AM05 gives Ti3N2O3 (space group Cmc21) (+0.8% biaxial strain in the (001) plane) a hole mass (harmonic mean over directions) of 1.744 m_e.
PBEsol predicts that orthorhombic Sn₃Zr₂TiO₉ (space group Amm2, No. 38) has a hole mass (harmonic mean over directions) of 0.514 m_e.
r²SCAN+D3(BJ) gives CdI2 (space group P42/nmc) (remark: doubtful) a hole mass (harmonic mean over directions) of 0.758 m_e.
r²SCAN gives monoclinic AuSbS₂ (space group C2/c, No. 15) a hole mass (harmonic mean over directions) of 1.311 m_e.
r²SCAN gives KNbO3 (space group Pm-3m) (remark: doubtful) a hole mass (harmonic mean over directions) of 1.503 m_e.
PBEsol gives orthorhombic HfTi₂SiO₈ (space group Pmmm, No. 47) a hole mass (harmonic mean over directions) of 2.312 m_e.
PBE gives monoclinic RbBSe₃ (space group P2₁/c, No. 14) (+0.8% (100) biaxial strain) a hole mass (harmonic mean over directions) of 1.366 m_e, an energy relative to the unstrained cell of 0.437 meV/atom and a mean in-plane stress, positive in tension of 0.291 GPa.
TPSS gives orthorhombic W₂MoO₉ (space group Cmmm, No. 65) (remark: doubtful: the gap is so narrow that the bands may be inverted) a hole mass (harmonic mean over directions) of 1.860 m_e.
LDA gives hexagonal YSeH (space group P6̄m2, No. 187) ((0001) plane strained biaxially by +1.5%, remaining dimensions unchanged) a hole mass (harmonic mean over directions) of 0.195 m_e.
PBEsol gives monoclinic In₃Al₃P₂As₄ (space group Cm, No. 8) a hole mass (harmonic mean over directions) of 0.162 m_e.
GFN1-xTB (tight binding) gives Mo4SSe7 (space group P3m1) (remark: doubtful: it relaxed to a cell whose proportions differ from the given one's by over 8%) a hole mass (harmonic mean over directions) of 1.423 m_e.
GFN1-xTB (tight binding) gives WSe3 (space group P4/ncc) (-1.5% biaxial strain in the (001) plane, other dimensions held) (remark: doubtful: it relaxed to a cell whose proportions differ from the given one's by over 8%) a hole mass (harmonic mean over directions) of 1.082 m_e, an energy relative to the unstrained cell of 7.178 meV/atom and a mean in-plane stress, positive in tension of -3.024 GPa.
LDA predicts that lanthanum zirconate pyrochlore (ε_[001] = -2.4%, uniaxial) has a hole mass (harmonic mean over directions) of 0.799 m_e.
PBEsol predicts that trigonal Cs₄RhCuC₄ (space group P3̄m1, No. 164) ((112̄0) plane strained biaxially by +4.5%, remaining dimensions unchanged) (remark: doubtful) has a hole mass (harmonic mean over directions) of 4.000 m_e and an energy relative to the unstrained cell of 43.25 meV/atom.
rev-vdW-DF2 predicts that orthorhombic BePbF₄ (space group Pnma, No. 62) (remark: doubtful) has a hole mass (harmonic mean over directions) of 2.203 m_e.
PBE gives rhombohedral Pb₄SSe₂Te (space group R3m, No. 160) (remark: doubtful) a hole mass (harmonic mean over directions) of 0.140 m_e.